Calculated properties

Q: What does SevenNet-l3i5 (machine-learned potential) give for Mo4S3Se5 (space group P3m1) (remark: doubtful: it includes the strain energy of another functional's geometry)?
A: The formation energy is -0.72 eV/atom.